Simulation summary

zinc-blende cadmium(II) sulfide, point defect K(i) by DD-RSH-CAM -> distance from the K atom to its nearest neighbour, Cd (charge +1) 2.86 Å